Computed values

PBE0 predicts that CsPbF3 (R3c) has a calculated smallest valence-to-conduction band separation at the same k-point of 5.47 eV, a theoretical density of 5.79 g/cc and an E_hull (compound itself excluded from the hull) of -15 meV per atom. Experiment gives CsPbF3 (Pm-3m) a density of 6 g/cm³.